DFT results

cubic Ni-Al compound NiAl [No. 221], vacancy-mediated Au diffusion, substitutional on the Ni site, paired with V_Ni | RPBE on r²SCAN geometries (remark: the same calculation in r2SCAN missed its lab check; an upper bound) | activation energy of diffusion at a fixed vacancy concentration: 2.31 eV
tetragonal Ti-Al compound TiAl$_{3}$ [No. 139], vacancy-mediated Fe diffusion, substitutional on the Al site, paired with V_Al | RPBE on r²SCAN geometries (remark: the same calculation in r2SCAN missed its lab check; an upper bound) | activation energy of diffusion at a fixed vacancy concentration: 0.72 eV